Simulation summary

Q: What does PET-OMat-S (machine-learned potential) give for Co4PtPd2Ni3 (space group P4mm)?
A: The volume is 12.4 Å³ per atom.

Task: estimate the TPSS result for B2 MoW.
Answer: density of states within about 0.2 eV of the Fermi level 0.510 states/eV per atom and mean Fermi velocity 6.402 10⁵ m/s